Simulation summary

| formula | space group | system | functional | closest rhodium–oxygen distance, charge state -5 [Å] | rhodium displacement from the lattice site in the -5 charge state [Å] |
|---|---|---|---|---|---|
| ordered Hf$_{0.5}$Zr$_{0.5}$O$_2$ | P$\bar{1}$ | substitutional Rh impurity at the Hf site, ordered alloy | r²SCAN | 2.02 | 1.54 |